| Crystal | Symmetry | Case | Method | Remark | Result |
|---|---|---|---|---|---|
| Y2CuGe6 | Amm2 | - | DFT (LDA) | - | density of states within about 0.2 eV of the Fermi level 0.224 states/eV per atom |
| Mn4NiAuN2 | P-6m2, No. 187 | - | DFT (r2SCAN) | - | density of states within about 0.2 eV of the Fermi level 0.534 states/eV per atom; spin polarisation near the Fermi level -14.68 %; largest spin moment on one atom 3.060 μB |
| Sc6PtSe2(10-10) slab | P-62m, No. 189 | 12.9 Å thick layer | r2SCAN+SOC | - | density of states within about 0.2 eV of the Fermi level 0.993 states/eV per atom |
| MgZnGa(11-20) slab | P-6m2, No. 187 | 10.8 Å thick layer | HSEsol | - | density of states within about 0.2 eV of the Fermi level 0.381 states/eV per atom |
| Sr3In4Ga2(010) slab | C2/m, No. 12 | 9.7 Å thick layer | optB88-vdW | - | density of states within about 0.2 eV of the Fermi level 0.651 states/eV per atom |
| Ta4GaB(110) slab | P4/mcc, No. 124 | 8.5 Å thick layer | DFT (r2SCAN) | doubtful | density of states within about 0.2 eV of the Fermi level 0.696 states/eV per atom |
| WNi2 | P6/mmm | - | DFT (r2SCAN) | - | density of states within about 0.2 eV of the Fermi level 0.717 states/eV per atom; mean Fermi velocity 4.601 10⁵ m/s; shear modulus (Hill average) 106.7 GPa; Young's modulus (Hill average) 283.7 GPa; elastic constant C11 457.4 GPa; elastic constant C12 223.6 GPa |
| Pd5CuGa6(010) slab | Cmmm, No. 65 | 13.0 Å thick layer | HISS | - | density of states within about 0.2 eV of the Fermi level 0.256 states/eV per atom |
| Au4Ag5In | - | thin (100)-oriented layer, around 7 Å in thickness, indices relative to the ordered structure's axes, outermost Ag exchanged for Cu | hybrid DFT (HSE06) | doubtful | density of states within about 0.2 eV of the Fermi level 0.222 states/eV per atom |
| Sc5PtAu4 | P4/mmm, No. 123 | - | hybrid DFT (HSE06) | - | density of states within about 0.2 eV of the Fermi level 0.466 states/eV per atom |
| Ag7Cu2 | P-3m1 | (10-10) surface, 9.8 Å film | DFT-PBEsol | - | density of states within about 0.2 eV of the Fermi level 0.266 states/eV per atom |
| Nb2VMo(110) slab | F-43m, No. 216 | 6.7 Å thick layer | HSEsol | - | density of states within about 0.2 eV of the Fermi level 0.886 states/eV per atom |
| ordered Ta0.5Nb0.5Ge2 | C2/m, No. 12 | - | r2SCAN+SOC | - | density of states within about 0.2 eV of the Fermi level 0.269 states/eV per atom |
| MgPd2Cu(110) slab | Fm-3m, No. 225 | 10.7 Å thick layer | vdW-DF3-opt2 | doubtful | density of states within about 0.2 eV of the Fermi level 0.272 states/eV per atom |
| Ba2As(110) slab | Fm-3m, No. 225 | 16.4 Å thick layer | vdW-DF2 | - | density of states within about 0.2 eV of the Fermi level 1.340 states/eV per atom |
| LaAuSi | P-6m2, No. 187 | - | hybrid DFT (HSE06) | - | density of states within about 0.2 eV of the Fermi level 0.454 states/eV per atom; mean Fermi velocity 4.018 10⁵ m/s |